r2SCAN gives aluminum substituting for silicon neighboring fluorine substituting for carbon (Al$_{\mathrm{Si}}$–F$_{\mathrm{C}}$) in 4H-SiC (4H structure, net charge +2, at the C position with 4 Si atoms 1.89 Å away and the Si position with 4 C atoms 1.89 to 1.90 Å away) (remark: such values missed their lab check) a Si 2p initial-state CLS (binding-energy scale, perfect-crystal reference) of one atom at a distance of 3.0 Å from the defect centre of 1.75 eV, a C 1s initial-state CLS (binding-energy scale, perfect-crystal reference) of one atom at a distance of 3.1 Å from the defect centre of 0.93 eV, a C 1s initial-state CLS (binding-energy scale, perfect-crystal reference) of one atom at a distance of 3.2 Å from the defect centre of 0.92 eV, an initial-state C 1s ΔBE referenced to the defect-free host (1 atom, distance to defect center 3.3 Å, algebraic minimum over 2 nonequivalent sites at that distance) of 1.11 eV, an initial-state chemical shift of the carbon 1s binding energy, referenced to the perfect lattice, for the atom with the higher value of 2 distinct kinds lying 3.3 Å from the centre of the defect of 1.18 eV and a C 1s initial-state CLS (binding-energy scale, perfect-crystal reference) of one atom at a distance of 3.4 Å from the defect centre of 1.08 eV.

r2SCAN gives hafnium substituting for silicon neighboring phosphorus substituting for silicon (Hf$_{\mathrm{Si}}$–P$_{\mathrm{Si}}$) in beta-Si$_{3}$N$_{4}$ (net charge +1 e) (remark: such values missed their lab check) a Si 2p ΔBE (initial state, defective minus perfect crystal, 2-atom average at 3.2 Å from the defect center) of 0.79 eV, a N 1s initial-state CLS (binding-energy scale, perfect-crystal reference) of one atom at a distance of 3.3 Å from the defect centre of 1.16 eV, a Si 2p initial-state CLS (binding-energy scale, perfect-crystal reference) of one atom at a distance of 3.4 Å from the defect centre of 0.23 eV and a Si 2p ΔBE (initial state, defective minus perfect crystal, 2-atom average at 4.2 Å from the defect center) of 0.60 eV.